| crystal | space group | method | result |
|---|---|---|---|
| antiperovskite Fe₃RhN | - | r2SCAN | permittivity at 633 nm (ε1) 5.6; permittivity at 633 nm (ε2) 19 |
| Ag₅Al | Pmmn, no. 59 | r2SCAN | volume 16.9 Å³ per atom |